Ca4PtGa (C2/c) by r2SCAN meta-GGA -> electric field gradient (EFG) V$_{zz}$ at platinum nuclei -18.0 ×10²¹ V/m², asymmetry parameter of the electric field gradient at Pt 0.71
rhombohedral LaAlO3 (R-3c), Mg on Al's site next to N on O's site by r2SCAN meta-GGA -> E$_b$ for Mg$_{Al}^{-}$ + N$_{O}^{4+}$ → (Mg$_{Al}$-N$_{O}$)$^{3+}$ (positive = bound) 1.05 eV, E$_b$ for Mg$_{Al}^{-}$ + N$_{O}^{3+}$ → (Mg$_{Al}$-N$_{O}$)$^{2+}$ (positive = bound) 0.62 eV, E$_b$ for Mg$_{Al}^{-}$ + N$_{O}^{0}$ → (Mg$_{Al}$-N$_{O}$)$^{-}$ (positive = bound) -0.20 eV, E$_b$ for Mg$_{Al}^{-}$ + N$_{O}^{-}$ → (Mg$_{Al}$-N$_{O}$)$^{2-}$ (positive = bound) -0.46 eV